Simulation summary

1. Cd3Hg2SeTe4 [R3m]: Stillinger-Weber (force field) bulk elastic modulus 44 GPa